Calculated properties

GeSiSb (R-3m) by r2SCAN+D4 => net magnetization 0.0 μB/atom
tetragonal GaIn₄N₅ (I4̄) by r2SCAN+rVV10 => net magnetization 0.0 μB/atom
orthorhombic CuCs₃Si₄ (Pmmn) by HSE06 => net magnetization 0.0 μB/atom
tetragonal HgMgS₂ (P4̄m2) by r²SCAN => net magnetization 0.0 μB/atom
rhombohedral TaLi₂SbO₆ (R3) by r²SCAN => net magnetization 0.0 μB/atom
cubic Tl₂Ta₃O₉TeF₃ (P2₁3) by r²SCAN => net magnetization 0.0 μB/atom
orthorhombic RhOBr (Pmmn) by optB86b-vdW => net magnetization 0.0 μB/atom
monoclinic HgPbS (P2₁/m) by r2SCAN+rVV10 => net magnetization 0.0 μB/atom
Fe2Co3Al (P4/mmm) by r²SCAN => net magnetization 1.7 μB/atom
tetragonal ScC₂O₄N₂H₄F (P4/n) by HSE06 => net magnetization 0.0 μB/atom
tetragonal TiO (I4/mmm) by r2SCAN+U (remark: the magnetic order is undecided) => net magnetization 0.0 μB/atom
LiGe (P4/mmm) by r²SCAN => net magnetization 0.0 μB/atom
tetragonal V₂Ni₂PbO₈ (I4₁cd) by r2SCAN+U => net magnetization 0.0 μB/atom
Sc3Hf4N8 (C2/m) by r²SCAN => net magnetization 0.0 μB/atom
orthorhombic B₂O₃ (Aea2) by r²SCAN => net magnetization 0.0 μB/atom
trigonal Bi₂TlK (P3̄m1) by r2SCAN+rVV10 => net magnetization 0.0 μB/atom
rhombohedral AlCrB₂O₆ (R3̄) by r²SCAN (remark: the magnetic order is undecided) => net magnetization 0.3 μB/atom
rhombohedral Al₃Be₁₇Co₄ (R3m) by r²SCAN (remark: the magnetic order is undecided) => net magnetization 0.0 μB/atom
ErCoGe (P-62m) by r²SCAN (remark: 4f moments left out; the magnetic order is undecided) => net magnetization 0.0 μB/atom
orthorhombic Zn₅Ru (Immm) by PBEsol => net magnetization 0.0 μB/atom
spinel Co₂ZnO₄ by r2SCAN+U+rVV10 => net magnetization 0.0 μB/atom
tetragonal EuBaF₄ (I4₁/amd) by r²SCAN (remark: the magnetic order is undecided) => net magnetization 1.2 μB/atom
Cu2BeSiTe4 (I-4) by r2SCANh => net magnetization 0.0 μB/atom
cubic GaCuTi (F4̄3m) by r²SCAN => net magnetization 0.0 μB/atom